Simulation summary

formula & space group & method & magnetic moment [μ_B/atom] \\
\hline
Fe1 Ni1 Pt1 & #9 & r²SCAN & 1.39 \\
V2FeCo2 & Cmc21 & r²SCAN & 0.00 \\
Y4SnSbN & Cmcm & r2SCAN+rVV10 & 0.22 \\
NiHf3S6 & R-3 & r²SCAN & 0.00 \\